First-principles data

At the DFT-r2SCAN level, BaCo2(PO4)2·H2O (space group C2) shows a magnetic moment per atom of 0.00 μ_B/atom.
According to DFT-r2SCAN, BaPb2Bi (space group I4/mmm) has a magnetic moment per atom of 0.00 μ_B/atom.
At the DFT-r2SCAN level, NaCuTe (space group P4/nmm) shows a magnetic moment per atom of 0.00 μ_B/atom.
At the r²SCAN+rVV10 level, Cs2PoTeO6 (space group Fm-3m) shows a magnetic moment per atom of 0.00 μ_B/atom.
According to DFT-r2SCAN, Ag2BaGeTe4 (space group I222) has a magnetic moment per atom of 0.00 μ_B/atom.
At the DFT-r2SCAN level, FeCo3Ge2 (space group Immm) shows a magnetic moment per atom of 1.17 μ_B/atom.
At the rev-vdW-DF2 level, SO3Cl2 (space group P21) shows a magnetic moment per atom of 0.00 μ_B/atom.
At the DFT-r2SCAN level, EuYScZrO6 (space group P21) (remark: the magnetic order is undecided) shows a magnetic moment per atom of 0.70 μ_B/atom.
At the DFT-r2SCAN level, CoTiF6 (space group R-3) shows a magnetic moment per atom of 0.00 μ_B/atom.
At the DFT-r2SCAN level, RbKCu2F6 (space group P4/nbm) shows a magnetic moment per atom of 0.00 μ_B/atom.
According to r²SCAN+D4, Bi2O2S (space group R-3) has a magnetic moment per atom of 0.00 μ_B/atom.
According to r²SCAN+U, Ca2Hg2FeO5 (space group R3m) has a magnetic moment per atom of 0.00 μ_B/atom.
At the DFT-r2SCAN level, LiCuF4 (space group P21/c) shows a magnetic moment per atom of 0.00 μ_B/atom.
According to DFT-r2SCAN, LiMgTi4Pd4 (space group P4/mmm) has a magnetic moment per atom of 0.00 μ_B/atom.
According to DFT-r2SCAN, ReRuP (space group P-62m) has a magnetic moment per atom of 0.00 μ_B/atom.
According to DFT-r2SCAN, VSiB (space group Cmcm) has a magnetic moment per atom of 0.00 μ_B/atom.